Calculated properties

Lu3AuO6 [P-1] was studied in HSE12, where its CBM effective mass equals 1.73 m_e.
Within r²SCAN, Y5LaN6 [No. 12] (remark: doubtful) is found to have a CBM effective mass of 0.21 m_e.
Within HLE17, GeC2O4 [No. 15] (remark: doubtful) is found to have a CBM effective mass of 4.65 m_e.
Cd6ZnTe7 [No. 160] was studied in GGA-PBEsol, where its CBM effective mass equals 0.06 m_e.
Ba2CaSe3 [No. 164] was studied in mBJ, where its CBM effective mass equals 0.49 m_e.
Within r²SCAN, Cd2ZnO3 [No. 9] (remark: doubtful: the gap is so narrow that the bands may be inverted) is found to have a CBM effective mass of 0.06 m_e.
Rb2Ca2SbBi [No. 99] was studied in AK13 (remark: doubtful), where its CBM effective mass equals 2.36 m_e.
NaCaSeCl [No. 160] was studied in LDA, where its CBM effective mass equals 0.34 m_e.
InGaSe2 [P21/m] was studied in r2SCAN+SOC, where its CBM effective mass equals 0.37 m_e.
Within r2SCAN+rVV10, HfTiZrNi4Sb4 [No. 82] is found to have a CBM effective mass of 0.89 m_e.
Within TASK, NaLiSeO4 [No. 82] is found to have a CBM effective mass of 1.03 m_e.
RbCdInBr6 [No. 149] was studied in r2SCAN+D3(BJ)-ATM, where its CBM effective mass equals 0.58 m_e.
Within vdW-DF-C09, Y2C3N6 [No. 12] is found to have a CBM effective mass of 0.75 m_e.
Rb3RhF6 [No. 148] was studied in LDA, where its CBM effective mass equals 2.64 m_e.
Within r²SCAN, KLa2F7 [No. 65] is found to have a CBM effective mass of 0.73 m_e.
HfP2O6F2 [P-3m1] was studied in rVV10, where its CBM effective mass equals 0.91 m_e.
LiZrRuBi [No. 216] was studied in GGA-PBEsol, where its CBM effective mass equals 0.32 m_e.
Within N12, K2CaMgAs2 [P-4m2] is found to have a CBM effective mass of 0.16 m_e.
Within LDA, Al3NP2 [No. 115] is found to have a CBM effective mass of 0.18 m_e.
Within rMGGAC, ZrAuGa [F-43m] is found to have a CBM effective mass of 0.33 m_e.
Within AK13, Al4P3As [No. 25] is found to have a CBM effective mass of 0.40 m_e.
Within rVV10, Hf3S3Se2Te [No. 146] is found to have a CBM effective mass of 0.56 m_e.
BeZnI2Br2 [No. 5] was studied in r2SCAN+D3(BJ) (remark: doubtful), where its CBM effective mass equals 0.88 m_e.
ZnGa4As4S [R3m] was studied in r2SCAN+rVV10, where its CBM effective mass equals 0.08 m_e.